Calculated properties

We ran AMSET in r²SCAN with spin-orbit coupling on NaSbTe2 in R-3m (temperature: 300, carriers: holes, doping: 19) and found that its S (AMSET, p = 10¹⁹ cm⁻³, T = 300 K) is 489 uV/K.
When anti-Ruddlesden–Popper Ba4As2O in I4/mmm is calculated with a calculation of effective masses (r²SCAN on HSE06's structure, without spin-orbit coupling), the average hole effective mass is 0.47 m_0, the electron DOS mass is 0.34 m_0, the electron effective mass in the lightest direction is 0.23 m_0, the maximum directional electron effective mass is 0.85 m_0, the energy separation to the next conduction band at the CBM is 0.62 eV and the DOS effective mass md* for holes is 1.00 m_0.
We ran r²SCAN+rVV10 on Ti2ScO3 in P-62m and found that its theoretical VBM–CBM gap is 0.00 eV.
When MnPtSb in F-43m is calculated with PBE, the E_f is -0.33 eV per atom.
We ran r²SCAN+rVV10 on Cs2NaAl3F12 in R-3m and found that its frequency of the lowest-lying optic mode at the zone centre is 45 cm^-1 and its highest Γ-point phonon frequency including LO–TO splitting is 781 cm^-1.
When sodium tetrafluoroaurate in I4/mcm (gap: HSE06, wavelength: 589, thickness: 500) is calculated with r²SCAN with independent particles and HSE06's gap, the spread in the absorption edge across light polarizations is 0.05 eV, the abs. coeff. (589 nm) is 0.00 per μm, the IPA optical dielectric constant is 2.65 and the Abbe number (νd) is 41.3.
When MnLiIO6 in R3 is calculated with r²SCAN+U, the electron effective mass m* is 2.83 m_0.
When AuCu2CaBa2O7 in Pmmm is calculated with r²SCAN+rVV10, the transport spin polarization (negative if minority spins dominate) is 0.0 %, the rms Fermi velocity is 4.09 10⁵ m/s, the lowest intraband plasma frequency over all polarization directions is 1.16 eV, the electron mean free path–resistivity product λρ_0 is 31.1 10⁻¹⁶ Ω m², the product of bulk resistivity and mean free path along the most favourable axis is 20.0 10⁻¹⁶ Ω m² and the highest ρλ among the transport axes is 139.9 10⁻¹⁶ Ω m².
We ran r²SCAN on BaTiO3 in R3m and found that its E_f is -2.71 eV per atom. As measured, BaTiO3 (P4mm) has a formation enthalpy of -1659.8 kJ/mol (298 K).
We ran r²SCAN+rVV10 on α-tin selenide and found that its largest principal effective mass of holes is 0.72 m_0, its VB1–VB2 splitting at the VBM is 0.66 eV, its smallest splitting between the lowest and next conduction bands near the conduction band minimum is 0.00 eV, its smallest energy separation to the next band among states near the valence band maximum is 0.41 eV, its conduction-band effective mass in the lightest intralayer direction is 0.12 m_0 and its in-plane electron mass anisotropy m*_max/m*_min is 1.6. In experiments on it, the hole mass is 0.15 m_e (orthorhombic, density-of-states).
We ran a calculation of effective masses (r²SCAN on HSE06's structure, without spin-orbit coupling) on Tl2GeF6 in P-3m1 and found that its hole effective mass in the lightest direction is 1.62 m_0, its largest principal effective mass of holes is 7.22 m_0, its VB1–VB2 splitting at the VBM is 0.34 eV, its smallest splitting between the lowest and next conduction bands near the conduction band minimum is 1.39 eV, its smallest energy separation to the next band among states near the valence band maximum is 0.00 eV and its larger of mean me* and mean mh* at the r²SCAN level is 2.18 m_0.
When Al3Hf4 in P6/mmm is calculated with r²SCAN+rVV10, the magnetic moment is 0.00 μB per atom.